hexagonal BaMn₃Ge₂ (P6₃/mmc)
functional: DFT (r2SCAN)
Ba 5p PDOS per atom integrated over occupied states: 6.0
mean energy of the filled barium 5p states measured from the Fermi level: -13.73 eV
Mn 3d PDOS per atom integrated over occupied states: 5.5
mean energy of the filled manganese 3d states measured from the Fermi level: -3.36 eV
Ge 4s PDOS per atom integrated over occupied states: 1.6
mean energy of the filled germanium 4s states measured from the Fermi level: -8.57 eV

orthorhombic CsEuZnSe₃ (Cmcm)
functional: r2SCAN+rVV10
elastic shear modulus: 15.0 GPa
modulus of elasticity in tension: 37.5 GPa
Poisson coefficient: 0.25
calculated density: 5.28 g/cc
bulk modulus: 24.1 GPa
universal anisotropy index (5G_V/G_R + K_V/K_R − 6): 1.3

orthorhombic PbUF₆ (Cmme)
functional: r2SCAN+U
⟨V_Bader⟩(Pb): 21.5 Å^3
⟨V_Bader⟩(U): 15.7 Å^3
⟨V_Bader⟩(F): 15.0 Å^3

monoclinic Na₂LiPaSe₄ (P2/m)
functional: r2SCAN+rVV10
Pa–Se nearest-neighbor distance: 2.68 Å
Li–Se nearest-neighbor distance: 2.74 Å
Na–Se nearest-neighbor distance: 2.93 Å